1. SiO2(101) (α-cristobalite, 4.9 single silanols/nm²), band of the O-H stretch of weakly hydrogen-bonded OH bonded to Hf and Si (mixed with the O-H stretch of hydrogen-bonded OH bonded to Si; one mode per cell) at the reacting site after the step O-HfCl3* + HCOOH → O-HfCl2(O2CH)* + HCl (earlier: HfCl4 binds at O-H and loses Cl as HCl), cell covering 1.6 square nanometres: r2SCAN+rVV10 (remark: such values missed their lab check in r2SCAN+rVV10; the product may have lower forms; rough for a hydrogen-bonded group) band position with Morse anharmonic correction 3406 cm⁻¹